Computed values

With PBEsol, we obtain for AlBN2 (R3m) (+1% uniaxial strain along [0001]) a total (electronic + ionic) dielectric constant of 10.
With PBEsol, we obtain for NaH (Fm-3m) (-1.5% biaxial strain in the (001) plane) a total (electronic + ionic) dielectric constant of 9.